Compound	Case	Functional	Remark	Result
gaseous BaMe2	name: dimethylbarium	r²SCAN-D4//ωB97X-D3(BJ)	not checked against measurements	vertical ionization energy 6.47 eV; adiabatic ionization energy 6.09 eV; vertical electron affinity 0.50 eV; adiabatic electron affinity 0.56 eV; anion vertical detachment energy 0.57 eV
gaseous TeCl	name: tellurium monochloride	r²SCAN-D4//ωB97X-D3(BJ)	not checked against measurements	vertical ionization energy 8.81 eV; adiabatic ionization energy 8.78 eV; vertical electron affinity 2.10 eV; anion vertical detachment energy 2.28 eV
gaseous Rh(C2H4)(CO)	name: carbonyl(ethylene)rhodium	PBE0-D3(BJ)//ωB97X-D3(BJ)	not checked against measurements	vertical ionization energy 8.14 eV; vertical electron affinity 1.27 eV; adiabatic electron affinity 1.51 eV; anion vertical detachment energy 1.68 eV
gaseous Al(NH2)3	name: triamidoaluminium	ωB97M-V//ωB97X-D3(BJ)	-	vertical ionization energy 9.28 eV
gaseous AlBr3(OMe2)	name: tribromo(dimethyl ether)aluminium	CCSD(T)//ωB97X-D3(BJ)	not checked against measurements	vertical ionization energy 10.11 eV; adiabatic ionization energy 9.45 eV; adiabatic electron affinity (the anion is in loosely held pieces) 0.34 eV; anion vertical detachment energy (the anion is in loosely held pieces) 2.82 eV
gaseous HfCl4(OMe2)	name: tetrachloro(dimethyl ether)hafnium	B2GP-PLYP-D3(BJ)//ωB97X-D3(BJ)	not checked against measurements	vertical ionization energy 10.92 eV; adiabatic ionization energy 9.78 eV; vertical electron affinity 0.17 eV; adiabatic electron affinity 0.60 eV; anion vertical detachment energy 1.39 eV
gaseous Li(allyl)	name: (allyl)lithium	PBE0-D3(BJ)//ωB97X-D3(BJ)	not checked against measurements	vertical ionization energy 6.81 eV; adiabatic ionization energy 6.44 eV
gaseous TeHMe	name: hydrido(methyl)tellurium	B2GP-PLYP-D3(BJ)//ωB97X-D3(BJ)	not checked against measurements	vertical ionization energy 8.31 eV; adiabatic ionization energy 8.29 eV
gaseous BH2(vinyl)	name: vinylborane	PBE0-D3(BJ)//ωB97X-D3(BJ)	not checked against measurements	vertical ionization energy 10.84 eV; adiabatic ionization energy 9.76 eV; vertical electron affinity 0.26 eV; adiabatic electron affinity 0.48 eV; anion vertical detachment energy 0.51 eV
gaseous MgF(OH)	name: fluoro(hydroxo)magnesium	PBE0-D3(BJ)//ωB97X-D3(BJ)	not checked against measurements	vertical ionization energy 11.13 eV; adiabatic ionization energy 10.73 eV; vertical electron affinity 0.25 eV; adiabatic electron affinity 0.62 eV; anion vertical detachment energy 1.20 eV
gaseous SiMe2(iBu)	name: isobutyldimethylsilicon	PBE0-D3(BJ)//ωB97X-D3(BJ)	not checked against measurements	vertical ionization energy 7.07 eV; adiabatic ionization energy 5.96 eV; vertical electron affinity 0.22 eV; anion vertical detachment energy 1.35 eV
gaseous Ru(allyl)I(CO)	name: (allyl)(carbonyl)iodoruthenium	PBE0-D3(BJ)//ωB97X-D3(BJ)	not checked against measurements	vertical ionization energy 8.22 eV; adiabatic ionization energy 7.94 eV; adiabatic electron affinity 1.91 eV
gaseous IrMe	name: methyliridium	r²SCAN-D4//ωB97X-D3(BJ)	not checked against measurements	vertical ionization energy 8.32 eV; adiabatic ionization energy 8.30 eV; vertical electron affinity 1.04 eV; adiabatic electron affinity 1.10 eV; anion vertical detachment energy 1.09 eV
gaseous CHCl3	name: trichloromethane	r²SCAN-D4//ωB97X-D3(BJ)	this method's mean absolute error is over its lab check's limit	vertical ionization energy 10.82 eV
gaseous Se(OH)(OiPr)	name: hydroxo(isopropoxo)selenium	CCSD(T)//ωB97X-D3(BJ)	not checked against measurements	vertical ionization energy 8.73 eV; adiabatic electron affinity 0.72 eV; anion vertical detachment energy 2.70 eV
gaseous MnCl(CO)5	name: pentacarbonylchloromanganese	ωB97M-V//ωB97X-D3(BJ)	not checked against measurements; the double hybrid and the other functionals disagree	vertical ionization energy 8.75 eV; vertical electron affinity 0.25 eV